Computed values

r2SCAN+rVV10 run on bare Mo(110), reaction [C5H7O2]* + Mo(CO)6 → [C5H7O2]Mo(CO)5* + CO at a full inhibitor layer of acetylacetone (enol) (bound by Hacac → C5H7O2* + ½ H2; 3.3 per nm²), 1.54 nm² cell (remark: not checked against measurements) finished: reaction energy (from the separated reactants to the adsorbed products) = 1.16 eV, reaction energy (from the separated reactants to the separated products) = 1.19 eV
rev-vdW-DF2 run on ring cleavage of cyclo[BBB]* to give BBB* on the (0001) facet of Ru (remark: not checked against measurements) finished: reaction energy (each species adsorbed separately) = -0.88 eV
rev-vdW-DF2//r2SCAN+rVV10 run on Si(100)-(2×1), with one H on each dimer atom, etch step H(g) → H (on the site's neighbour Si), with none of the surface's bonds parted (the first reaction of H• near the Si-Si back bond of (*O)(*Si)(*SiH)SiH; O inserted in one of its back bonds), 1.18 nm² cell (remark: not checked against measurements) finished: reaction energy (from the separated reactants to the product) = -1.06 eV
rev-vdW-DF2//r2SCAN+rVV10 run on bare W(110), reaction [C4H10O3P]H* + Mo(NtBu)2(NMe2)2 → [C4H10O3P]Mo(NtBu)2(NMe2)* + HNMe2 (Mo(NtBu)2(NMe2)2 = bis(tert-butylimido)bis(dimethylamido)molybdenum) at a full inhibitor layer of butylphosphonic acid (bound by BuPO3H2 → PC4H10O3* + ½ H2; 5.4 per nm²), less one molecule per cell,, 1.48 nm² cell (remark: not checked against measurements; a product has no bond to the surface, and might desorb; other bonds change too; the reference layer relaxed to a lower form) finished: reaction energy (from the separated reactants to the separated products) = 0.54 eV
rev-vdW-DF2//r2SCAN+rVV10 run on adsorbate-free Ge(001)-(2×1), reaction GaCl3(g) → GaCl2* + Cl* (dissociative adsorption; the two halves go to opposite ends of two neighbouring dimers) at whichever two nearby dimer atoms give the lowest path (bare Ge and bare Ge), lateral cell area of 2.56 nm² (remark: not checked against measurements; other bonds change too) finished: reaction energy (from the separated reactants to the product) = -2.04 eV
optB88-vdW//r2SCAN+rVV10 run on Ru(dmbd)(CO)2* on a-HfO2 (6.7 OH per nm²), formed via Ru(dmbd)(CO)3 → Ru(dmbd)(CO)2* + CO, reaction Ru(dmbd)(CO)2* + H2 → Ru(dmbd)(CO)(H2)* + CO, slab cell with a surface area of 1.19 nm² (remark: not checked against measurements; one patch of a glass that a learned potential made; the precursor's own reaction is doubtful) finished: reaction energy (from the separated reactants to the adsorbed products) = 1.16 eV, reaction energy (from the separated reactants to the separated products) = 1.42 eV, desorption energy of the gaseous product = 0.26 eV
r2SCAN+rVV10 run on methylated a-SiO2 representing SiOCH, with surface densities of 2.8 nm⁻² for Si-CH3 and 1.4 nm⁻² for OH, reaction O-H* + Hf(NMe2)4 → O-Hf(NMe2)3* + HNMe2 (Hf(NMe2)4 = tetrakis(dimethylamido)hafnium) at a full inhibitor layer of butylphosphonic acid (bound by BuPO3H2 + OH* → PC4H10O3* + H2O; 0.7 per nm²), slab cell with a surface area of 1.45 nm² (remark: not checked against measurements; one patch of a glass that a learned potential made; the slab may have a lower form) finished: reaction energy (from the separated reactants to the adsorbed products) = -1.70 eV, reaction energy (from the separated reactants to the separated products) = -0.92 eV
optB88-vdW//rev-vdW-DF2 run on step from cyclo[CCHCHCHCHCH]* and O* (initial state) to cyclo[CCCHCHCHCH]* and OH* (final state) on the Rh(211) facet (remark: not checked against measurements) finished: reaction energy (each species adsorbed separately) = 0.02 eV